DFT results

compound & system & method & remark & result \\
\hline
a free-standing (001) film of 6 cation layers cut from antipolar orthorhombic (Pbca) ZrO2 & indexed on a 10.1 × 5.3 × 5.1 Å cell, bare, doped with 2 Y for Zr and 1 O vacancy per 53 Å² cell, dopants in the middle layers & LDA on r2SCAN+rVV10 geometries & not checked against measurements; the doped film is only metastable; includes a rearrangement of a face & energy to dissolve bixbyite Y$_2$O$_3$ in the host and precipitate monoclinic ZrO$_2$ 0.315 eV per Y; doping-induced change in vacuum-level offset (absolute value) 0.39 eV \\
t-Hf$_{0.5}$Zr$_{0.5}$O$_2$ (101) slab in vacuum (P42/nmc, 6 cation layers) & indexed on a 3.6 × 3.6 × 5.2 Å cell, Hf and Zr in alternate planes, with 2 H2O taken up on each face, doped with 2 Y for Hf and 1 O vacancy per 45 Å² cell, dopants in the second cation layer at the face with the higher vacuum level before doping & LDA on r2SCAN+rVV10 geometries & not checked against measurements & energy to dissolve bixbyite Y$_2$O$_3$ in the host and precipitate monoclinic HfO$_2$ -0.416 eV per Y \\